Simulation summary

Zr₂NbRu₃Si₃ in Amm2; PBEsol; length of lattice vector a 3.675 Å; b-axis lattice constant 11.22 Å; unit-cell edge length c 6.631 Å; ρ 8.052 g/cc; mean nearest-neighbour distance 2.536 Å; shortest bond length from Zr to its first coordination sphere 2.721 Å
Pt₃Pd₄NiSi₈ in Pm, +1.5% uniaxial strain parallel to [100]; LDA; length of lattice vector a 5.575 Å; b-axis lattice constant 3.459 Å; unit-cell edge length c 11.82 Å; ρ 9.430 g/cc; mean nearest-neighbour distance 2.392 Å; shortest bond length from Pt to its first coordination sphere 2.366 Å
SrCaRu2O6 in I-42m, -0.5% biaxial strain in the (001) plane; PBE; length of lattice vector a 5.461 Å; unit-cell edge length c 8.021 Å; ρ 5.911 g/cc; mean nearest-neighbour distance 2.091 Å; shortest bond length from Ca to its first coordination sphere 2.411 Å; longest center-to-vertex distance in the Ca coordination polyhedron 2.411 Å
Sc₄TiN₄P in Cm; PBEsol; length of lattice vector a 10.70 Å; b-axis lattice constant 3.183 Å; unit-cell edge length c 8.129 Å; ρ 4.311 g/cc; mean nearest-neighbour distance 2.161 Å; β angle of the conventional unit cell 118.9 deg
WMoSTe₂Se in Pmn2₁, +3.6% isotropic strain within the (010) plane; PBE+D3(BJ); length of lattice vector a 3.468 Å; b-axis lattice constant 13.09 Å; unit-cell edge length c 5.955 Å; ρ 7.935 g/cc; mean nearest-neighbour distance 2.569 Å; shortest bond length from Mo to its first coordination sphere 2.434 Å
In₂GaAlSe₆ in R3, -1.5% uniaxial strain parallel to [112̄0]; PBE; length of lattice vector a 6.764 Å; unit-cell edge length c 18.41 Å; ρ 5.530 g/cc; mean nearest-neighbour distance 2.597 Å; shortest bond length from In to its first coordination sphere 2.686 Å; longest center-to-vertex distance in the In coordination polyhedron 2.954 Å
Mo2Sn3S10 in C2/m, -1.2% uniaxial strain along [010]; rev-vdW-DF2; length of lattice vector a 22.21 Å; b-axis lattice constant 3.436 Å; unit-cell edge length c 8.495 Å; ρ 4.556 g/cc; mean nearest-neighbour distance 2.501 Å; shortest bond length from Sn to its first coordination sphere 2.536 Å
Ni₃Fe in R3̄m; PBEsol; length of lattice vector a 2.460 Å; unit-cell edge length c 24.18 Å; ρ 9.114 g/cc; mean nearest-neighbour distance 2.460 Å; shortest bond length from Fe to its first coordination sphere 2.460 Å; longest center-to-vertex distance in the Fe coordination polyhedron 2.463 Å
ordered SnS₁.₇₅Te₀.₂₅ in R3m; PBEsol; length of lattice vector a 7.505 Å; unit-cell edge length c 17.88 Å; ρ 4.723 g/cc; mean nearest-neighbour distance 2.599 Å; shortest bond length from Sn to its first coordination sphere 2.570 Å; longest center-to-vertex distance in the Sn coordination polyhedron 2.869 Å
B₆AlSb₇ in Cm, -2.4% uniaxial strain parallel to [100]; PBE; length of lattice vector a 16.36 Å; b-axis lattice constant 3.837 Å; unit-cell edge length c 9.399 Å; ρ 5.702 g/cc; mean nearest-neighbour distance 2.307 Å; shortest bond length from Sb to its first coordination sphere 2.283 Å
cubic strontium stannate; PBEsol; length of lattice vector a 4.055 Å; ρ 6.333 g/cc; mean nearest-neighbour distance 2.196 Å [experiment: SrSnO3 (perovskite, Pnma): density 6.434 g/cm³ (from unit-cell volume)]
Na5AgMn3O6 in C2/c; PBE+U; length of lattice vector a 12.18 Å; b-axis lattice constant 12.95 Å; unit-cell edge length c 5.927 Å; β angle of the conventional unit cell 113.6 deg